Simulation summary

S3Sc2 (R-3, rhombohedral), compare: structure by PBEsol against the same structure relaxed again → PBEsol total energy minus that of the lower structure in the attempt's report 28 meV per atom
YPt (Cmcm), compare: structure by PBEsol against the same structure relaxed again → PBEsol total energy minus that of the lower structure in the attempt's report 12 meV per atom
CaO4S (P-6, hexagonal), compare: structure by PBEsol against the same structure relaxed again → PBEsol total energy minus that of the lower structure in the attempt's report 466 meV per atom
bridgmanite (MgSiO3) (Pnma), compare: structure by PBEsol against the same structure relaxed again → PBEsol total energy minus that of the lower structure in the attempt's report 139 meV per atom